CH2C(C)CH2O on Ru(10-15) / RPBE//rev-vdW-DF2 (remark: the same calculation in rev-vdW-DF2 missed its lab check) / formation energy w.r.t. CH4(g) + H2O(g) + H2(g) 4.62 eV
Mo(CH2CHCH)Cp(CO)2 adsorbed on Mo(110) / RPBE//rev-vdW-DF2 (remark: the same calculation in rev-vdW-DF2 missed its lab check) / E_f (vs. Mo(s), CH4(g), H2O(g), H2(g)) 10.80 eV
Cl on O's site in amorphous InGaZnO4 (cooled at 3 K/ps), at an O site originally bonded to Zn at 2.02 Å, In at 2.07 Å, Zn at 2.10 Å, In at 2.12 Å, Fermi level at the conduction band minimum, against ½Cl2 and ½O2 / HSE (remark: a learned potential made the glass; not checked against measurements; one site in one model; the ion has left its site, so it's more like an interstitial near a neutral vacancy; includes a lasting rearrangement of the glass) / formation energy in charge state -1 3.19 eV